DFT results

[r²SCAN+rVV10] clean (111) facet of bixbyite-structured In₂O₃, F atom (bonded to Mo, and to In of the surface; one of 2 alike) of intact adsorbed MoF6, coverage = 0.56/nm2 (remark: partly dissociated, with a bond stretched by over 18%; at best metastable, as a reacted form is lower; a bond of the surface opens): bond distance R(F–Mo) = 2.18 Å, F–In bond length to the surface = 2.17 Å, height along the surface normal, measured from the adsorbate-free slab's topmost heavy atom = 0.6 Å
[r²SCAN+rVV10] OH- and NH-covered beta-phase Si₃N₄(0001) (6.0 and 6.0 per nm², respectively), F atom (bonded to Mo; accepting 2 H bonds from N) of intact adsorbed MoF6, coverage = 0.67/nm2 (remark: the surface is metastable, as it has a lower form; a bond of the surface opens): bond distance R(F–Mo) = 1.97 Å, d_min(H···A) for H-bonds accepted from N = 1.99 Å, height along the surface normal, measured from the adsorbate-free slab's topmost heavy atom = 0.6 Å